DFT results

## Cu in Fm-3m, #225, bismuth as a solute on the (111) face, unreconstructed, with the A step (close-packed, with a square microfacet), on the vicinal (557) surface with terraces 12.4 Å wide, one Bi per 7.6 Å of step
PBEsol results
remark: the same calculation in r2SCAN+rVV10 missed its lab check
step binding energy (most stable step site vs. most stable terrace site, positive if the step is favored): 0.47 eV
change in step energy per unit length on moving Bi from the terrace to the step: -63 meV/Å
log₁₀(θ$_{step}$/θ$_{terrace}$) for the most favorable step and terrace sites in the dilute Boltzmann limit at 25 °C: 8.0
log₁₀(θ$_{step}$/θ$_{terrace}$) for the most favorable step and terrace sites in the dilute Boltzmann limit at 200 °C: 5.1
log₁₀(θ$_{step}$/θ$_{terrace}$) for the most favorable step and terrace sites in the dilute Boltzmann limit at 400 °C: 3.6

## Pt in Fm-3m, #225, iron as a solute on the (111) face, unreconstructed, with the B step (close-packed, with a triangular microfacet), on the vicinal (332) surface with terraces 12.8 Å wide, one Fe per 8.3 Å of step
PBEsol results
remark: the same calculation in r2SCAN+rVV10 missed its lab check
step binding energy (most stable step site vs. most stable terrace site, positive if the step is favored): 0.06 eV
change in step energy per unit length on moving Fe from the terrace to the step: -7 meV/Å
log₁₀(θ$_{step}$/θ$_{terrace}$) for the most favorable step and terrace sites in the dilute Boltzmann limit at 25 °C: 1.0
log₁₀(θ$_{step}$/θ$_{terrace}$) for the most favorable step and terrace sites in the dilute Boltzmann limit at 200 °C: 0.6
log₁₀(θ$_{step}$/θ$_{terrace}$) for the most favorable step and terrace sites in the dilute Boltzmann limit at 400 °C: 0.4

## Ru in P6$_3$/mmc, #194, S atom adsorption on the (0001) surface, unreconstructed, with the A step (close-packed, with a square microfacet), on the vicinal (01-19) surface with terraces 10.5 Å wide on average, between A and B steps in turn, one S per 8.1 Å of step
PBEsol results
remark: the same calculation in r2SCAN+rVV10 missed its lab check
step binding energy (most stable step site vs. most stable terrace site, positive if the step is favored): 0.33 eV
change in step energy per unit length on moving S from the terrace to the step: -41 meV/Å
log₁₀(θ$_{step}$/θ$_{terrace}$) for the most favorable step and terrace sites in the dilute Boltzmann limit at 25 °C: 5.6
log₁₀(θ$_{step}$/θ$_{terrace}$) for the most favorable step and terrace sites in the dilute Boltzmann limit at 200 °C: 3.5
log₁₀(θ$_{step}$/θ$_{terrace}$) for the most favorable step and terrace sites in the dilute Boltzmann limit at 400 °C: 2.5

## W in Im-3m, solute Sn on the (110) surface, unreconstructed, with the step along [1-11], on the vicinal (5 4 -1) surface with terraces 11.6 Å wide, one Sn per 8.2 Å of step
PBEsol results
remark: the same calculation in r2SCAN+rVV10 missed its lab check
step binding energy (most stable step site vs. most stable terrace site, positive if the step is favored): 0.43 eV
change in step energy per unit length on moving Sn from the terrace to the step: -52 meV/Å
log₁₀(θ$_{step}$/θ$_{terrace}$) for the most favorable step and terrace sites in the dilute Boltzmann limit at 25 °C: 7.3
log₁₀(θ$_{step}$/θ$_{terrace}$) for the most favorable step and terrace sites in the dilute Boltzmann limit at 200 °C: 4.6
log₁₀(θ$_{step}$/θ$_{terrace}$) for the most favorable step and terrace sites in the dilute Boltzmann limit at 400 °C: 3.2